- TiSi2 (Fddd), C54 structure, axes b < a < c, in shear on (001) along [010], other stresses relaxed: DFT (r2SCAN) elastic strain energy per atom at a shear strain of 21% 209.5 meV/atom
- near-interface Si DB (three Si back bonds) with extra H in Al2O3/Si(001), 0.6 Å from the bottom Al2O3/Si(001) interface (interface 2), on the Si side: DFT (r2SCAN) (remark: one site in one model; a lower structure may be missing; the same calculation in HSE06 missed its lab check) H binding energy at fixed charge state q = 0 (free-atom reference, positive = bound) 3.49 eV, hydrogen binding energy referenced to the free atom for a Fermi level at the silicon valence band edge (positive when bound) 3.49 eV, energy required to remove H as a free atom with EF at the center of the Si bandgap 3.49 eV, binding energy Eb with respect to a free H atom (EF at the Si CBM, Eb > 0 if bound) 3.23 eV